First-principles data

formula	symmetry	case	functional	result
Sc5Ti3N8	R-3m	-	r²SCAN	αa (300 K) 7.8 ×10⁻⁶ K⁻¹; thermal expansion coefficient along the b axis at room temperature 7.8 ×10⁻⁶ K⁻¹; lattice thermal expansion coefficient (1/c)(dc/dT) at room temperature 7.2 ×10⁻⁶ K⁻¹
Cu2MgSiSe3S	Cm	-	r²SCAN	n for E ∥ (θ = 84° from z, φ = 180° from x) 2.567; refractive index for polarisation parallel to the b-axis 2.600; n for E ∥ (θ = 6° from z, φ = 0° from x) 2.703
enargite-type copper thiophosphate	-	-	r²SCAN	fixed-lattice dE_CBM/dT at room temperature -0.42 meV/K; ZPR_c at fixed lattice constants -91 meV; electron–phonon renormalisation of the conduction band minimum at room temperature with fixed lattice parameters -167 meV
rhombohedral Ni3Se2	R32	-	r²SCAN	pressure coefficient dω/dp of the highest optical phonon 4.4 cm-1/GPa; mode Grüneisen parameter γ(ω_max) 1.88; minimum mode Grüneisen parameter for frequencies at or above 50 cm-1 1.08; bulk modulus of elasticity 117 GPa
BaSn4(PO4)6	R-3	-	r²SCAN	Frohlich constant for electrons 2.67; electron polaron binding energy Ep 165 meV; e⁻ polaron eff. mass 0.94 m_0; ⟨ħω_LO⟩ 60 meV
germanium monotelluride (GeTe)	Pnma	at 600 kelvin	r²SCAN+rVV10	phonon frequency at which cumulative κ_lat reaches 50% of the total 41 1/cm; phonon frequency at which cumulative κ_lat reaches 90% of the total 79 1/cm
In3AlN4	Cm	-	r²SCAN	largest component of the Pockels tensor 3.70 pm/V; maximum electro-optic figure of merit n³r 64.9 pm/V; largest n³r divided by the dielectric constant along the field 5.51 pm/V
Na2HPO4·H2O	P-1	electron transport	r²SCAN + spin-orbit coupling	S (600 K, doping 1e+18 cm⁻³) -495 μV K⁻¹; S (600 K, doping 1e+19 cm⁻³) -300 μV K⁻¹; S (600 K, doping 1e+20 cm⁻³) -125 μV K⁻¹